DFT results

Formula	Symmetry	Theory	Result
monoclinic WMn$_3$B$_4$	Pm, No. 6	r²SCAN	bulk modulus 255 GPa
orthorhombic ZnGaAlO$_4$	Imma, No. 74	HSE	a-axis lattice thermal conductivity at 300 K (BTE, HSE06) 23.67 W/mK; b-axis lattice thermal conductivity at 300 K (HSE06, phonon BTE) 24.40 W/mK; BTE-predicted c-direction phonon thermal conductivity κ$_{ph}$ at 300 K in HSE06 23.00 W/mK; cutoff MFP giving half of the total lattice thermal conductivity at 300 K by the BTE with the HSE06 hybrid functional 129.5 nm; κ$_L$,avg (300 K, isotopically pure, BTE, HSE06) 24.15 W/mK; four-phonon scattering fraction for heat-carrying phonons at 300 K (BTE, HSE06) 2.6 %